Simulation summary

Crystal  Symmetry  System  Theory  Remark  Result
ZnGa2STe2Se  P1  -  PBEsol  doubtful  average ε∞ 9.197; n_avg (long-wavelength limit, mean over directions) 3.033
t-LaVO4  -  ε_[001] = +2%, uniaxial  PBEsol  -  mean transverse strain ε_trans -0.646 %
HfTiCu  P4/nmm  -  revTPSS  -  electronic DOS in a window of about ±0.2 eV centered on the Fermi energy 0.600 states/eV per atom
GaAl2As2Sb  I-4m2  -  PET-OMAD-S (machine-learned potential)  -  volume 25 Å3/atom
Ag5Sn  C2  -3% biaxial strain in (100), no Poisson relaxation  HSE06  doubtful: this method may have relaxed the cell to another structure than the given one  electronic DOS in a window of about ±0.2 eV centered on the Fermi energy 0.211 states/eV per atom; ΔE vs. the undeformed cell 21.33 meV atom⁻¹; average in-plane stress (tensile positive) -6.807 GPa
GeBi2Se4  R-3m  1.5 GPa  LDA  -  volume 25 Å3/atom
Au3SnBiSb  Cmcm  -  MACE-MPA-0 (machine-learned potential)  -  enthalpy of formation -0.1 eV per atom
ScSi2NbO8  I-4m2  -  r²SCAN  -  directionally averaged hole effective mass (harmonic mean) 2.444 m₀
Zr3NbV4Ge4  I4mm  -  PBEsol  -  volume 16 Å3/atom
HgCdC4N4S4  I-4  ε_[100] = -1.5%, uniaxial  PBEsol  doubtful: the cell isn't fully relaxed  εs 6
BaCrF6  R-3m  +0.5% equibiaxial strain in (0001)  r²SCAN  doubtful: the run may have ended in a false, metastable or unconverged electronic or spin state  electronic DOS in a window of about ±0.2 eV centered on the Fermi energy 0.638 states/eV per atom; spin polarisation near the Fermi level 100 %
Ca2PtAuP2  P-6m2  +4.5% equibiaxial strain in (001)  LDA  -  electronic DOS in a window of about ±0.2 eV centered on the Fermi energy 0.262 states/eV per atom